r2SCAN+rVV10 predicts that C12H14Cl2O5S (space group P-1, No. 2) has an energy above hull of 225 meV/atom, a cohesive energy of 4.64 eV/atom and a density of 1.63 g/cm³.
r2SCAN+rVV10 predicts that Pt2Te3S (space group C2/m) has an elastic constant (C11) of 38.2 GPa, an elastic constant (C12) of 26.3 GPa, an elastic constant (C13) of 32.9 GPa, an elastic constant (C22) of 121 GPa, an elastic constant (C23) of 29.6 GPa and an elastic constant (C33) of 51.5 GPa.
r2SCAN+rVV10 gives BaCsPSe4 (space group P2_1/m, No. 11) an electrons per atom (filled shells, Cs 5p) of 6.0, a band centre from the valence band top (filled shells, Cs 5p) of -7.90 eV, an electrons per atom (filled shells, Ba 5p) of 6.0, a band centre from the valence band top (filled shells, Ba 5p) of -12.31 eV, an electrons per atom (filled shells, P 3p) of 3.0 and an electrons per atom (filled shells, Se 4p) of 4.8.
r²SCAN gives YSc5Rh4 (space group P4/mmm) a states at the Fermi level per eV per atom of its element (Y 4d) of 1.66, a states at the Fermi level per eV per atom of its element (Sc 3d) of 0.51 and a states at the Fermi level per eV per atom of its element (Rh 4d) of 0.29.
r²SCAN predicts that calcium palladium antimonide (Ca3Pd2Sb2) (space group Pbcm, No. 57) has a nearest neighbours (Pd–Sb) of 2.69 Å, a nearest neighbours (Ca–Pd) of 2.97 Å and a nearest neighbours (Ca–Sb) of 3.16 Å.
r2SCAN+rVV10 gives BrClO2Rb6 (space group Cmmm, No. 65) a volume of 30.9 Å³ per atom.
r²SCAN gives palladium platinum antimonide (Pd12PtSb3) (space group P4/mmm, No. 123) a colour CIELAB (L*) of 85, a colour CIELAB (a*) of -2, a colour CIELAB (b*) of 2 and a colour CIELAB (C*) of 3.
r2SCAN+rVV10 predicts that Se2Te3Y6Zn (space group C2/m, No. 12) has a volume of 26.7 Å³ per atom.
r²SCAN predicts that strontium magnesium zinc oxide (SrMg30ZnO32) (space group P4/mmm, No. 123) has a hole mass (along c) of 0.63 m_e.
r2SCAN+rVV10 gives C11H9ClN2O2 (space group P-1, No. 2) a bulk over shear modulus of 2.38, a longitudinal sound speed of 3.60 km/s, a transverse sound speed of 1.87 km/s, a mean sound speed of 2.09 km/s, a Debye temperature of 288 K and a minimum lattice thermal conductivity of 0.87 W/(m K).
r²SCAN gives Lu2Ni12P7 (space group P-6) a width of hyperbolic range of 0.00 eV and a mean interband ε2 from 800 to 2500 nm of 41.
r2SCAN shifted to the HSE06 gap + spin-orbit coupling gives BiP2S7Tl (space group P2_1/c, No. 14) a computed onset above band gap of 0.13 eV, an onset of direct absorption at 10 per μm of 2.75 eV, a direct absorption at 589 nm of 0.00 per μm and an efficiency of an ideal solar cell 0.5 μm thick by direct absorption of 12.5 %.